Simulation summary

With r2SCAN meta-GGA, we obtain for TbIr₂Si₂(101) (I4/mmm) (Si termination above Ir) a work function Φ of 4.83 eV.